Simulation summary

[r2SCAN] (001) CaGa4 surface [I4/mmm], terminated by a half layer of Ca, with Ga beneath: displacement of surface calcium atoms away from the middle of the slab = -0.31 Å